IrIn₂, thin (110)-oriented layer, ~9 Å thick, outermost In replaced by Sn / PBEsol / vacuum work function: 4.53 eV
Cs₆AgAuO₂ (P6̄m2) / r2SCAN / theoretical density: 4.801 g/cm3 / mean nearest-neighbour distance: 3.052 Å / a: 7.964 Å / lattice parameter c: 7.143 Å / average distance d_avg from Au to the 12 nearest atoms: 4.147 Å / average distance d_avg from Ag to the 12 nearest atoms: 4.149 Å
Ag₃ZnAl₆ (P3̄m1), neutral Ag_Zn, 40-atom simulation cell, with respect to the elemental phases / r2SCAN+rVV10 / defect formation enthalpy ΔH_f: -0.16 eV
Sc₂I₃ (C2/m), Ti_Sc (4-fold site), x_Ti = 8.33% / r2SCANh / net magnetic moment of the simulation cell (spin only): 1 μ_B / maximum local spin moment: 1.273 μ_B
Sr₂IrPt₃Al₄ (P4̄m2), neutral V_Pt (4-fold site), 30-atom simulation cell, with respect to the elemental phases / HSE06 (remark: doubtful: it includes the strain energy of another functional's geometry) / defect formation enthalpy ΔH_f: 2.71 eV
Hf₂CSi (P6₃/mmc), (112̄0) face, 4.9 Å thick / HISS / vacuum work function: 3.25 eV
Hf₃In₄ (P4/mbm), (1 0 0) face, 15.2 Å thick / N12 / vacuum work function: 3.52 eV
V4C3 (Cmmm), neutral V vacancy (5-fold site), 28-atom cell / PBEsol / near-Fermi-level density of states (DOS, window half-width ≈ 0.4 eV): 0.544 states/eV per atom